With LAK on r²SCAN geometries, we obtain for an O atom (bonded to 1 In, 1 Ga and 2 Zn; to 1 In, 1 Ga and 1 Zn without the defect; 2.94 Å from the defect) at an O vacancy holding one H (charge -1; as H on metal; the missing O was bonded to 2 In and 2 Ga; nearest metals In at 1.5 Å, Zn at 1.7 Å, In at 2.3 Å, Ga at 2.8 Å and Ga at 3.7 Å) in In-Ga-Zn oxide (amorphous, 4:2:3 metal atomic ratio) (remark: such values missed their lab check; a learned potential made the glass; metals trap two of the electrons, and in HSE06 such forms are almost never as stable as charge +1) a quadrupole coupling C_Q of ¹⁷O of 3.10 MHz.
With r²SCAN+rVV10, we obtain for polar o-HfO2 with 12.5% of the cations replaced by Gd and 3.12% of the O sites left vacant as compensation (zero stress, single Hf28Gd4O62 SQS, homogeneous polarization switching via Pbcm, O ions crossing the cation planes) (remark: 4f levels left out) a volume per cation site (at the transition state) of 33.52 Å³ and a theoretical band gap (at the transition state) of 3.8 eV.
Calculations on the etch step (*Ge)SiF3 + F2(g) → *GeF + SiF4(g) (F2 breaking the last Si-Ge back bond; once the site has reacted with 2 F2; Ge in place of three of the site's Si neighbours) on Si(100)-(2×1):F with one F on each dimer atom (surface unit cell of 1.18 nm²) with r²SCAN+rVV10 (remark: not checked against measurements) yield an adsorption energy before reaction (negative if bound) of -0.14 eV and a reaction energy (from the separated reactants to the separated products) of -6.82 eV.
With B2GP-PLYP-D3(BJ)//ωB97X-D3(BJ), we obtain for the gas-phase dissociative ionization e⁻ + AlMe3(OMe2) → AlMe3 + Me2O⁺ + 2 e⁻ (remark: not checked against measurements) a thermochemical threshold energy at 0 K of 10.67 eV.
With r²SCAN+rVV10, we obtain for a 3-atom In cluster on Ru(0001), with a full layer of H in fcc hollows (lowest form found, unreacted with the surface) (remark: this method missed its lab check) a binding energy per atom against isolated adatoms (positive if bound) of 0.05 eV, an energy to detach one atom as an isolated adatom of 0.12 eV and a binding energy per atom against free atoms (positive if bound) of 2.61 eV.
With transition-state theory on optB88-vdW//r²SCAN+rVV10, we obtain for MoCl5 adsorbed on a full inhibitor layer of pyrrole (bound by pyrrole → C4H4N* + ½ H2; 4.6 per nm²) on bare molybdenum(110) (10 Pa gas pressure, 1.54 nm² cell) (remark: not checked against measurements; each molecule is taken to wait as the bound ion; the adsorbed precursor is ionized, so this holds only at about one per cell; with estimated vibrations) a log10 of the equilibrium fractional coverage by the intact molecule, ignoring reactions (400 °C) of 0.0.
With harmonic transition-state theory on r²SCAN+rVV10//rev-vdW-DF2, we obtain for the reaction MoO(NH)Cl4* + H* → MoO(NH)Cl3* + HCl* on Mo/N-terminated β-Mo2N(001) (remark: the same calculation in rev-vdW-DF2 missed its lab check on barriers; a much lower path may exist; only an estimate, as no saddle converged; further bonds break past the saddle) a log10 of the forward rate constant in s⁻¹ (200 °C, per site at unit coverages) of -12.7, a log10 of the forward rate constant in s⁻¹ (300 °C, per site at unit coverages) of -8.0, a log10 of the forward rate constant in s⁻¹ (400 °C, per site at unit coverages) of -4.8 and a log10 of the backward rate constant in s⁻¹ (300 °C, per site at unit coverages) of -13.3.
With HSE06 on r²SCAN geometries, we obtain for the F-43m InP host with sulfur incorporated at 3.12% of the phosphorus lattice positions (6.1×10²⁰ cm⁻³) (periodic dopant array, charge state q = 0, cell fixed to the undoped r2SCAN+rVV10 lattice, no SOC) (remark: this method missed its lab check) a theoretical change in the band gap on doping (between the host-like band edges) of -0.077 eV.
Calculations on orthorhombic P1 Rh1 Zr1 [Pnma, orthorhombic] (r2SCAN-optimized geometry with lattice parameters b < a < c) with PBEsol + Boltzmann transport with a constant mean free path (remark: the same calculation in r2SCAN missed its lab check; the mean Hall coefficient's sign depends on the scattering that is assumed) yield an ordinary weak-field Hall coefficient at 295 K (negative if electron-like) (field along a) of 9.11 ×10⁻¹⁰ m³/C, an ordinary weak-field Hall coefficient at 295 K (negative if electron-like) (field along b) of 21.9 ×10⁻¹⁰ m³/C, an ordinary weak-field Hall coefficient at 295 K (negative if electron-like) (field along c) of 88.6 ×10⁻¹⁰ m³/C and an ordinary weak-field Hall coefficient at 295 K (negative if electron-like) (averaged over directions) of 39.9 ×10⁻¹⁰ m³/C.
With B3LYP-D4/C-PCM with no outer waters, we obtain for aqueous [Ag(CN)3]²⁻ (trigonal planar, singlet, ligand bound by 3 C; ligand, in any protonation state: cyanide) a highest harmonic wavenumber of 2206 cm-1.
With PBEsol on HSE06 geometries, we obtain for interstitial H (charge +1; 0.4 Å into the orthorhombic Hf0.5Zr0.5O2 from the interface; nearest its centre are H at 0.0 Å, O at 1.0 Å and O at 2.1 Å) in a stack of layer of (100)-oriented o-Hf0.5Zr0.5O2 with an amorphous SiO2 underlayer (remark: atoms' shifts narrowly missed their lab check; one small model of the interface; the alloy is an ordered stand-in) an initial-state Zr 3d binding-energy shift caused by the defect (one atom 2.8 Å from the defect's centre) of 0.24 eV, an initial-state O 1s binding-energy shift caused by the defect (one atom 2.9 Å from the defect's centre) of 0.28 eV, an initial-state Hf 4f binding-energy shift caused by the defect (one atom 3.0 Å from the defect's centre) of 0.22 eV, an initial-state O 1s binding-energy shift caused by the defect (one atom 3.2 Å from the defect's centre, the lower in value of 2 sorts there) of 0.24 eV, an initial-state O 1s binding-energy shift caused by the defect (one atom 3.2 Å from the defect's centre, the higher in value of 2 sorts there) of 0.32 eV and an initial-state O 1s binding-energy shift caused by the defect (mean over 2 atoms 3.3 Å from the defect's centre) of 0.17 eV.
With HSE06, we obtain for near-interfacial V_O defect containing 2 added H atoms, a-HfO2 on a-In2O3 (at a depth of 1.0 Å in amorphous HfO2 from interface 1) (remark: one site in one model; a lower structure may be missing; not checked against measurements) a binding energy (positive if bound) relative to 2 free H atoms (charge +2 before and after) of 5.39 eV.